First-principles data

Q: What does DFT (r2SCAN) give for Ti4C3Bi (space group R-3m)?
A: The formation energy is -0.78 eV per atom.

Q: What does DFT (r2SCAN) give for FrNaH2 (space group P4/nmm)?
A: The formation energy is -0.23 eV per atom.

Q: What does DFT (r2SCAN) give for SrFeAl3 (space group Pm-3m)?
A: The formation energy is -0.18 eV per atom.

Q: What does DFT (r2SCAN) give for RbNaGeO3 (space group Pna21)?
A: The formation energy is -1.93 eV per atom.

Q: What does DFT (r2SCAN) give for In3Al2F9 (space group R-3c)?
A: The formation energy is -2.92 eV per atom.

Q: What does DFT (r2SCAN) give for Co2Ni2Ga (space group R-3m)?
A: The formation energy is -0.11 eV per atom.

Q: What does DFT (r2SCAN) give for K2CN4O5 (space group P21/c)?
A: The formation energy is -0.69 eV per atom.

Task: estimate the DFT (r2SCAN) result for ScZr2NiCu2Ga3 (space group Amm2).
Answer: formation energy -0.56 eV per atom

Task: estimate the DFT (r2SCAN) result for Mn2Pd6Au (space group Fmmm).
Answer: formation energy -0.34 eV per atom

Q: What does DFT (r2SCAN) give for La3NiAl5 (space group P-62m)?
A: The formation energy is -0.46 eV per atom.

Task: estimate the r2SCAN+U+rVV10 result for LiMnH4P4O14 (space group P-1).
Answer: formation energy -2.07 eV per atom

Q: What does DFT (r2SCAN) give for Sc6WSb2 (space group P-62m)?
A: The formation energy is -0.57 eV per atom.

Q: What does r2SCAN+U give for inverse spinel nickel aluminum oxide (space group Imma)?
A: The formation energy is -2.77 eV per atom.
In experiments on NiAl2O4 (Fd-3m), the formation enthalpy is -459.25 kcal/mol (298 K).

Task: estimate the r2SCAN+U result for Ra2ZnPuO6 (space group Immm).
Answer: formation energy -2.69 eV per atom

Task: estimate the r2SCAN+rVV10 result for Cs2SrPa2S7 (space group I4/mmm).
Answer: formation energy -1.87 eV per atom

Q: What does DFT (r2SCAN) give for Cs2BeH4 (space group Pnma)?
A: The formation energy is -0.38 eV per atom.

Q: What does DFT (r2SCAN) give for MgAl3Ge3 (space group R-3)?
A: The formation energy is -0.04 eV per atom.

Task: estimate the DFT (r2SCAN) result for Sc3Ag4Si4 (space group Immm).
Answer: formation energy -0.32 eV per atom

Task: estimate the r2SCAN+U result for Co2Mn3Sn(PO4)6 (space group P1).
Answer: formation energy -2.19 eV per atom

Q: What does r2SCAN+rVV10 give for Ba5Fe4S11 (space group Pmn21)?
A: The formation energy is -1.56 eV per atom.

Q: What does DFT (r2SCAN) give for La5Mg4Sn (space group P4/mmm)?
A: The formation energy is -0.26 eV per atom.

Task: estimate the r2SCAN+rVV10 result for Na2LiAgI4 (space group Pmn21).
Answer: formation energy -1.07 eV per atom

Task: estimate the DFT (r2SCAN) result for Al2VO4(OH)3 (space group C2/m).
Answer: formation energy -2.34 eV per atom

Q: What does DFT (r2SCAN) give for YCr5Fe7 (space group Imm2)?
A: The formation energy is 0.16 eV per atom.